At the HSE06 level, In2Al5P7 [No. 160] (at the lattice parameters of Ga2Al5P7) shows an average nearest-neighbor distance of 2.334 angstrom and an average distance from the In site to its 4 nearest neighbors of 2.449 angstrom.
According to r2SCAN, wolframite-type MnMoO4 (at the lattice parameters of MgMoO4) has an average nearest-neighbor distance of 1.865 angstrom and an average distance from the Mn site to its 6 nearest neighbors of 2.094 angstrom.
According to r2SCAN, Ga3B2As4Sb [Cm] (on the lattice of In3B2As4Sb) has an average nearest-neighbor distance of 2.330 angstrom and an average distance from the Ga site to its 4 nearest neighbors of 2.562 angstrom.
At the r2SCAN level, VMn2GaO6 [No. 146] ((0001)-plane biaxial strain: +1.6%, cell clamped out of plane) shows an average nearest-neighbor distance of 1.941 angstrom, a distance from oxygen to the closest atom in its first coordination shell of 1.897 angstrom and a d_max from O to its first coordination shell of 2.180 angstrom.
At the PBEsol level, Co4Ag3 [No. 166] (at the lattice parameters of Co4Cu3) shows an average nearest-neighbor distance of 2.353 angstrom and an average distance from the Ag site to its 12 nearest neighbors of 2.539 angstrom.
According to r2SCAN, ordered GaP0.8Sb0.2 [No. 160] (at the lattice parameters of Al5P4Sb) has an average nearest-neighbor distance of 2.390 angstrom and an average distance from the Ga site to its 4 nearest neighbors of 2.433 angstrom.
According to HSE06, ordered Cu2ZnSi0.5Ge0.5Se3Te [No. 6] (shear strain of +1.8% between the [010] and [100] directions) has an average nearest-neighbor distance of 2.410 angstrom, a distance from tellurium to the closest atom in its first coordination shell of 2.515 angstrom and a d_max from Te to its first coordination shell of 2.654 angstrom.
At the r2SCAN level, PtNi2Cu3 [No. 38] (shear strain of +2.25% between the [001] and [100] directions) shows an average nearest-neighbor distance of 2.479 angstrom, a distance from platinum to the closest atom in its first coordination shell of 2.577 angstrom and a d_max from Pt to its first coordination shell of 2.624 angstrom.